{"formula": "Al5GaN4P2", "sg": "P31m", "case": "Pb at the Al position (Pb_{Al}) (3-fold site), dopant: Pb, 20%", "xc": "GGA-PBEsol", "length of lattice vector a [Å]": 6.086, "unit-cell edge length c [Å]": 5.512, "average bond length at the dopant site (3 nearest neighbors) [Å]": 2.540, "lattice volume change on a per-atom basis [%]": 9.715}